DFT results

crystal	space group	method	maximum local magnetic moment [μB]	saturation magnetisation μ_0M_s [T]	magnitude of the spin polarisation of the Fermi-level density of states [%]	E(lowest non-FM order) − E(FM) [meV per magnetic atom]
GdMoC2	P63/mmc	DFT-r2SCAN	7.03	1.55	6	3